Simulation summary

[r2SCAN + spin-orbit coupling] Co₂Pd₃Pt in C2/m: Pt orbital moment for magnetization along [1 0 −2] = 0.121 Bohr magnetons
[r2SCAN + spin-orbit coupling] VCrB₄ in P6/mmm: chromium orbital moment m_orb for S ∥ c = -0.016 Bohr magnetons, m_L(Cr) with spins along the a direction = -0.017 Bohr magnetons
[r2SCAN + spin-orbit coupling] Ca₂Co₂As₂N in C2/m: orbital moment μ_L of Co for spins parallel to [0.23 1 −0.05] = 0.076 Bohr magnetons, orbital moment μ_L of As for spins parallel to [0.23 1 −0.05] = 0.001 Bohr magnetons, orbital moment μ_L of Co for spins parallel to [0.18 0.44 1] = 0.076 Bohr magnetons, orbital moment μ_L of As for spins parallel to [0.18 0.44 1] = -0.003 Bohr magnetons
[r2SCAN + spin-orbit coupling] Zr₆FeP₂ in P-62m: Fe orbital magnetic moment (spin quantization axis along b) = 0.039 Bohr magnetons
[r2SCAN + spin-orbit coupling] TiMnRh2 in P4/mmm: manganese orbital moment m_orb for S ∥ c = 0.016 Bohr magnetons, rhodium orbital moment m_orb for S ∥ c = 0.024 Bohr magnetons, m_L(Ti) with spins along the a direction = -0.011 Bohr magnetons, m_L(Mn) with spins along the a direction = 0.015 Bohr magnetons, m_L(Rh) with spins along the a direction = 0.028 Bohr magnetons
[r2SCAN + spin-orbit coupling] MnMo₂O₈ in P-1: orbital moment μ_L of Mn for spins parallel to [−0.18 −0.54 1] = -0.018 Bohr magnetons, orbital moment μ_L of Mn for spins parallel to [1 0.02 0.05] = -0.016 Bohr magnetons
[r2SCAN + spin-orbit coupling] KCaVBr6 in C2/c: V orbital magnetic moment (spin quantization axis along b) = -0.030 Bohr magnetons, orbital moment μ_L of V for spins parallel to [−0.58 0 1] = -0.032 Bohr magnetons
[r2SCAN + spin-orbit coupling] K₃Y₂CrSe₆ in C2/m: Cr orbital moment for magnetization along [102] = 0.003 Bohr magnetons, Cr orbital magnetic moment (spin quantization axis along b) = 0.002 Bohr magnetons
[r2SCAN + spin-orbit coupling] MgCoRhGa in F-43m: Rh orbital moment for magnetization along [1 −1 1] = 0.007 Bohr magnetons, Ga orbital moment for magnetization along [1 −1 1] = -0.003 Bohr magnetons, Rh orbital moment for magnetization along [110] = -0.001 Bohr magnetons, Ga orbital moment for magnetization along [110] = 0.001 Bohr magnetons
[r2SCAN + spin-orbit coupling] Co₂Ni₆Rh in C2/m: orbital moment μ_L of Co for spins parallel to [1 0 −0.69] = 0.093 Bohr magnetons, orbital moment μ_L of Rh for spins parallel to [1 0 −0.69] = 0.067 Bohr magnetons, orbital moment μ_L of Co for spins parallel to [0.76 0 1] = 0.080 Bohr magnetons, orbital moment μ_L of Rh for spins parallel to [0.76 0 1] = 0.063 Bohr magnetons
[r2SCAN + spin-orbit coupling] SrCrRhP₂ in I-4m2: chromium orbital moment m_orb for S ∥ c = 0.003 Bohr magnetons, rhodium orbital moment m_orb for S ∥ c = 0.021 Bohr magnetons, m_L(Cr) with spins along the a direction = 0.009 Bohr magnetons, m_L(Rh) with spins along the a direction = 0.002 Bohr magnetons
[r2SCAN + spin-orbit coupling] Mg₂FeRh₃ in P4/mmm: iron orbital moment m_orb for S ∥ c = 0.057 Bohr magnetons, m_L(Fe) with spins along the a direction = 0.058 Bohr magnetons
[r2SCAN + spin-orbit coupling] LaCoCuGa₂ in P4/nmm: m_L(Cu) with spins along the a direction = -0.002 Bohr magnetons
[r2SCAN + spin-orbit coupling] V2NiPt6 in Fmmm: nickel orbital moment m_orb for S ∥ c = -0.007 Bohr magnetons
[r2SCAN + spin-orbit coupling] NiIr2Pt in P4mm: nickel orbital moment m_orb for S ∥ c = 0.029 Bohr magnetons, m_L(Ni) with spins along the a direction = 0.011 Bohr magnetons
[r2SCAN + spin-orbit coupling] Cr₃Mn in P4/mmm: manganese orbital moment m_orb for S ∥ c = 0.007 Bohr magnetons, m_L(Mn) with spins along the a direction = 0.007 Bohr magnetons